First-principles data

wurtzite gallium phosphide [P6₃mc], [1-100], [11-20] shear strain component = +2.25%
functional: PBEsol+D3
remark: doubtful
m_e*: 0.32 mₑ
measured: GaP (F-43m): electron mass = 0.25 m_e (n-type, cyclotron mass, B along [100], pulsed-field cyclotron resonance)